ωB97X-D3(BJ) run on gas-phase abstraction Ni(acac)2 + Cl → Ni(CH3C(O)CHC(CH2)O)(acac) + HCl, acac: acetylacetonate (remark: a ground state's spin is unsure) finished: Hirshfeld charge of Ni in the first product = 0.42 e
ωB97X-D3(BJ) run on abstraction NiCl2(g) + H(g) → NiCl(g) + HCl(g) finished: Hirshfeld charge of Ni in the first product = 0.33 e, length of the newly formed H–Cl bond in the second product = 1.28 Å, Mayer bond order between the newly bonded H and Cl atoms in the second product = 0.99